{"formula": "an O vacancy with added S near the interface of amorphous SiO2 on amorphous InGaZnO4 (model 2)", "case": "1.2 Å into the amorphous InGaZnO4 from interface 1", "xc": "r2SCAN", "remark": "one site in one model; one charge is only metastable; the glass itself may hold the carrier; includes a wider rearrangement of the stack; the same calculation in HSE06 missed its lab check", "thermodynamic transition level ε(+1/0) relative to the valence band maximum of amorphous InGaZnO₄ [eV]": -0.13}